Within detailed balance with unit sticking on RPBE//rev-vdW-DF2, Al(CH3CH(CH2)CH3)F2 adsorbed on Al-terminated D0₂₃-ZrAl3(110) (remark: the same calculation in rev-vdW-DF2 missed its lab check on binding energies) is found to have a log10 of the desorption rate constant in s⁻¹ (200 °C) of 5.2, a log10 of the desorption rate constant in s⁻¹ (300 °C) of 7.4 and a log10 of the desorption rate constant in s⁻¹ (400 °C) of 9.0.
CH3CHCH2/Ir(100) was studied in detailed balance with unit sticking on rev-vdW-DF2 (remark: this method missed its lab check on binding energies), where its log10 of the desorption rate constant in s⁻¹ (200 °C) equals 0.0, its log10 of the desorption rate constant in s⁻¹ (300 °C) equals 3.0 and its log10 of the desorption rate constant in s⁻¹ (400 °C) equals 5.1.